DFT results

When MnCr3P4O16 [Pm] is calculated with r2SCAN+U, the net magnetization is 0.04 μB per atom.
When Zn24Mg5 [I-43m] is calculated with r2SCAN, the Re(ε) at 633 nm is -33 and the imaginary part of the dielectric constant at a wavelength of 633 nm is 29.